Computed values

[DFT-r2SCAN] orthorhombic Hg2S3Zn [Imm2]: density = 6.60 g/cm³, energy above competing phases = 33 meV/atom, cohesive energy = 2.32 eV/atom
[BSE on r2SCAN] ramsdellite TiO2 [Pnma], element: O, site: O2: depth of the O K edge's first peak under the conduction band by the Bethe-Salpeter equation = 1.0 eV, linear dichroism of the O K edge = 2.91 Mb
[DFT-r2SCAN] monoclinic CuNd2Rh [P21/m]: plasma energy in r2SCAN = 3.97 eV, resistivity at 300 K of a square wire 8 nm wide in r2SCAN = 43.8 μΩ cm, phonon-limited resistivity at 77 K by Ziman's formula = 7.79 μΩ cm, Drude lifetime of the electrons at 300 K in r2SCAN = 8.5 fs, rise of the phonon-limited resistivity with temperature at 300 K in r2SCAN = 0.343 % per K, ratio of the highest to the lowest resistivity by direction in r2SCAN = 1.64
[DFT-r2SCAN] tetragonal HfLu4N4 [I4/m]: bulk modulus = 164 GPa
[DFT-HSE06] Al6C3N2 [R-3m]: lattice thermal conductivity in its best direction at 300 K by the Boltzmann equation in HSE06 = 46.46 W/(m K)
[r2SCAN+rVV10, at 300 K with vibrations] ilmenite-type CuO3V [R-3]: volume at 300 K with vibrations by r2SCAN = 9.90 Å³ per atom
[DFT-HSE06] monoclinic Ba2O15P5Rb [Pc]: calculated band gap = 7.22 eV
[r2SCAN+rVV10] Be2TeS [I-42d]: lattice thermal conductivity in its best direction at 300 K by the Boltzmann equation in r2SCAN = 35.41 W/(m K)